Ge dangling bond (backed by two Si and one Ge) with added OH near the interface of SiO2 on relaxed Si0.25Ge0.75(001), Si₀.₂₅Ge₀.₇₅ side of interface 1, d = 0.9 Å
functional: r²SCAN
remark: one site in one model; the site was built around H, so may be tight; a lower structure may be missing; not checked against measurements
binding energy (positive if bound) relative to a free OH radical (charge 0 before and after): 3.99 eV
binding energy (positive if bound) relative to a free OH radical (Fermi level at the VBM of Si0.25Ge0.75): 3.99 eV
binding energy (positive if bound) relative to a free OH radical (Fermi level at mid-gap of Si0.25Ge0.75): 3.77 eV
binding energy (positive if bound) relative to a free OH radical (Fermi level at the CBM of Si0.25Ge0.75): 3.53 eV

regular Si-Si bond with added OH near the interface of nitrided SiO2 on Si(001), 1.2 angstroms inside the silicon from interface 1
functional: HSE06
remark: one site in one model; a lower structure may be missing; its rebonding leaves an atom further out short of a bond; the defect moves or rebonds away from this site; not checked against measurements
binding energy (positive if bound) relative to a free OH radical (charge 0 before and after): 2.51 eV